Simulation summary

Task: estimate the r²SCAN result for Ga2 Ir1 O5 (C2/c).
Answer: enthalpy of formation -1.62 eV/atom

Task: estimate the r²SCAN result for V4MnNiIrSn (R-3m).
Answer: enthalpy of formation -0.29 eV/atom